Calculations on the band of the O-H stretch of weakly hydrogen-bonded OH bonded to Si (the higher in wavenumber of 2 such; 3 modes per cell) at the reacting site before the step O-H* + HfCp2Cl2 → O-Hf(C5H5)2Cl* + HCl on (101) surface of α-cristobalite SiO₂ with 4.9 Q³ silanols/nm² (1.6 nm² per periodic cell) with r2SCAN+rVV10 (remark: such values missed their lab check in r2SCAN+rVV10; rough for a hydrogen-bonded group) yield an anharmonic wavenumber estimated from a Morse potential of 3582 1/cm.